Crystal & Symmetry & System & Method & Remark & Formation energy [eV] \\
\hline
ZrTaS2Te2 & P3m1 & neutral Ta-on-Zr antisite, 24-atom cell, from the pure elements & PET-OMAD-S (machine-learned potential) & doubtful: it includes the strain energy of another functional's geometry & 1.7 \\